First-principles data

## W(110) (clean surface), reaction HfI4 → HfI3* + I* at a full inhibitor layer of aniline (bound by aniline → C6H6N* + ½ H2; 2.7 per nm²), 1.48 nm² slab cell, gas phase at 10 Pa
transition-state theory on r²SCAN+rVV10 results
remark: not checked against measurements; a higher saddle may lie on the way; with estimated vibrations
Arrhenius activation energy for reaction from the adsorbed state (250 °C): 0.18 eV
log10 A (s⁻¹), reaction from the adsorbed state, 250 °C: 13.1
base-10 logarithm of the unimolecular rate constant from the adsorbed state in s⁻¹ at 250 °C: 11.4
log10(k_−1/s⁻¹) for the reverse step at 250 °C: 4.5
log10 of the one-way (forward) rate per site in s⁻¹ at 250 °C, with no reverse reaction: 3.9

## amorphous HfO2 with 6.7 OH/nm², reaction InCp → In* + C5H5* (InCp = (cyclopentadienyl)indium), 1.19 nm² slab cell, gas phase at 10 Pa
transition-state theory on ωB97M-V//r²SCAN+rVV10 results
remark: r2SCAN+rVV10 missed its lab check on sticking probabilities; one patch of a glass that a learned potential made; the product can fall back, so it assumes a further step that takes 1 s; with estimated vibrations
log₁₀ of the net reaction rate per surface site (s⁻¹) at 150 °C, side reactions ignored: -7.4
log₁₀ of the net reaction rate per surface site (s⁻¹) at 250 °C, side reactions ignored: -8.5
log₁₀ of the net reaction rate per surface site (s⁻¹) at 350 °C, side reactions ignored: -9.2
log₁₀ of the net reaction rate per surface site (s⁻¹) at 450 °C, side reactions ignored: -9.8

## Ru(0001) (clean surface), reaction C3H7O* + H2 → iPrOH + H* at a full inhibitor layer of isopropanol (bound by iPrOH → C3H7O* + ½ H2; 3.8 per nm²), lateral cell area: 1.57 nm²
RPBE//r²SCAN+rVV10 results
remark: r2SCAN+rVV10 missed its lab check on layers' densities and losses; a lower path may exist
ETS − E(separated reactants): 0.44 eV

## TiN(111) capped by 1 ML O in the next-layer N positions, with one in three O bearing H, methoxo(methyl)bis(methylcyclopentadienyl)hafnium adsorbed, 1.62 nm² slab cell, gas phase at 10 Pa
transition-state theory on r²SCAN+rVV10 results
remark: not checked against measurements
log10 of the equilibrium site occupancy (fraction of sites) by the intact molecule at 250 °C, neglecting reactions: -4.2

## Cu(111) (clean surface), reaction Ru(PhEt)(Et-chd) → Ru(Et-chd)* + PhEt* (Ru(PhEt)(Et-chd) = (1-ethyl-1,4-cyclohexadiene)(ethylbenzene)ruthenium), lateral cell area: 1.48 nm²
optB88-vdW//r²SCAN+rVV10 results
remark: not checked against measurements
final-state energy with products adsorbed, relative to reactants at infinite separation: -1.53 eV

## amorphous SiO2 with 4.1 OH/nm², reaction O-[C5H10F3Si]* + MoO2Cl2 → O-MoOCl2(O[C5H10F3Si])* at a full inhibitor layer of (dimethylamino)dimethyl(3,3,3-trifluoropropyl)silane (bound by SiMe2(C2H4CF3)(NMe2) + H* → SiC5H10F3* + C2H7N; 2.1 per nm²), lateral cell area: 1.45 nm²
HSE06-D3(BJ)//r²SCAN+rVV10 results
remark: not checked against measurements; an unconfirmed saddle; one patch of a glass that a learned potential made; the slab has a lower form
ETS − E(separated reactants): 1.51 eV
surface reaction barrier starting from the adsorbed state: 2.06 eV

## amorphous Al2O3 with 7.2 OH/nm², reaction O-H* + InMe3 → O-InMe2* + CH4 (InMe3 = trimethylindium) at a full inhibitor layer of (dimethylamino)trimethylsilane (bound by SiMe3(NMe2) + H* → SiC3H9* + C2H7N; 2.7 per nm²), less one molecule per cell,, 1.11 nm² slab cell, gas phase at 10 Pa
transition-state theory on r²SCAN+rVV10 results
remark: not checked against measurements; one patch of a glass that a learned potential made; the slab has a lower form; with estimated vibrations
Arrhenius activation energy for reaction from the adsorbed state (250 °C): 0.80 eV
log10 A (s⁻¹), reaction from the adsorbed state, 250 °C: 13.2
base-10 logarithm of the unimolecular rate constant from the adsorbed state in s⁻¹ at 250 °C: 5.4
log10(k_−1/s⁻¹) for the reverse step at 250 °C: -6.9
Ea,des of the gaseous product at 250 °C (Arrhenius): 0.27 eV
log10 of the product desorption prefactor in s⁻¹ (250 °C): 14.7

## hydroxylated monoclinic ZrO2(-111) facet bearing 4.5 bridging OH groups per square nanometer, reaction O-H* + Ru(EtCp)(NC4H4) → O-Ru(NC4H4)* + EtCpH (Ru(EtCp)(NC4H4) = (ethylcyclopentadienyl)(pyrrolyl)ruthenium), 1.33 nm² slab cell, gas phase at 10 Pa
transition-state theory on ωB97M-V//r²SCAN+rVV10 results
remark: r2SCAN+rVV10 missed its lab check on sticking probabilities; a higher saddle may lie on the way
base-10 logarithm of the unimolecular rate constant from the adsorbed state in s⁻¹ at 250 °C: -10.7

## amorphous MoO3 with 4.1 OH per nm² (a model of molybdenum's native oxide), carrying the product of O-H* + Ru(tmm)(CO)3 → O-Ru(CO)3(tmm·H)*, reaction Ru(CO)3(tmm·H)* + H2 → RuH(CO)3(tmm·H)* + H* (with that H on an atom that held the fragment), 1.46 nm² cell, gas at 10 Pa
transition-state theory on r²SCAN+rVV10 results
remark: not checked against measurements; a lower path may exist; one patch of a glass that a learned potential made; the path was followed in a higher electronic state; with estimated vibrations
log10 A (s⁻¹), reaction from the adsorbed state, 250 °C: 10.3
base-10 logarithm of the unimolecular rate constant from the adsorbed state in s⁻¹ at 250 °C: -7.7